With r2SCAN, we obtain for GeRuSiO₆ (No. 14) a net spin moment of 0.00 μB per atom. With r2SCAN+rVV10, we obtain for Bi2SnTe5 (R-3m) a net spin moment of 0.00 μB per atom. With r2SCAN+rVV10, we obtain for Pb2S (P-3m1) a net spin moment of 0.00 μB per atom. Calculations on Ba₂MnAuTe₂F₃ (No. 164) with r2SCAN+rVV10 yield a net spin moment of 0.00 μB per atom. Calculations on LiBe₄P₃ (No. 107) with r2SCAN yield a net spin moment of 0.00 μB per atom. Calculations on Ti₂TcO₆ (No. 10) with r2SCAN yield a net spin moment of 0.00 μB per atom. Calculations on KAlBi (No. 71) with r2SCAN yield a net spin moment of 0.00 μB per atom. With r2SCAN, we obtain for BaCoN (No. 62) a net spin moment of 0.00 μB per atom. Calculations on NiSb₃O₆ (No. 77) with r2SCAN+U+rVV10 yield a net spin moment of 0.00 μB per atom. With r2SCAN, we obtain for W₃Ni (No. 11) a net spin moment of 0.00 μB per atom. Calculations on Ga2Ge3Bi5 (Pm) with r2SCAN+rVV10 yield a net spin moment of 0.00 μB per atom. With r2SCAN, we obtain for BaV3NS4 (Cm) a net spin moment of 0.11 μB per atom. With r2SCAN, we obtain for VWCr₂ (No. 216) a net spin moment of 0.00 μB per atom. With r2SCAN, we obtain for Ag₃AlGe₂ (No. 143) a net spin moment of 0.00 μB per atom. Calculations on KCo₂Te₂ (No. 63) with r2SCAN yield a net spin moment of 0.00 μB per atom. Calculations on In₂GeS₅ (No. 194) with r2SCAN+rVV10 yield a net spin moment of 0.00 μB per atom. Calculations on SrP₂Se₆ (No. 140) with r2SCAN yield a net spin moment of 0.00 μB per atom. Calculations on AgAlO3 (Pmma) with r2SCAN yield a net spin moment of 0.00 μB per atom. Calculations on Re (No. 167) with r2SCAN yield a net spin moment of 0.00 μB per atom. Calculations on MgAl₂Se₄ (No. 121) with r2SCAN+rVV10 yield a net spin moment of 0.00 μB per atom. Calculations on Cu₄O (No. 67) with r2SCAN yield a net spin moment of 0.00 μB per atom. Calculations on CuSc₂TaN₄ (No. 60) with r2SCAN yield a net spin moment of 0.00 μB per atom. Calculations on Co₂As₂O₇ (No. 5) with r2SCAN+U yield a net spin moment of 0.00 μB per atom. With r2SCAN+U, we obtain for Li₃CoMnAlMo₂O₈ (No. 21) a net spin moment of 0.00 μB per atom. With r2SCAN+rVV10, we obtain for Ni₂MnTe₆ (No. 162) a net spin moment of 0.35 μB per atom. Calculations on K₂CoO₃ (No. 67) with r2SCAN yield a net spin moment of 0.00 μB per atom. With r2SCAN, we obtain for Fe₃GaO₆ (No. 33) a net spin moment of 0.50 μB per atom. Calculations on SrRu₂Te₅ (No. 140) with r2SCAN yield a net spin moment of 0.00 μB per atom. With r2SCAN+rVV10, we obtain for InNbRuS₅ (No. 160) (remark: the magnetic order is undecided) a net spin moment of 0.00 μB per atom. Calculations on AlTiNS2 (P3m1) with r2SCAN+rVV10 yield a net spin moment of 0.00 μB per atom. Calculations on Sn7Ge3 (P1) with r2SCAN yield a net spin moment of 0.00 μB per atom. Calculations on Cu₂ZnSnO₄ (No. 60) with r2SCAN+rVV10 yield a net spin moment of 0.00 μB per atom.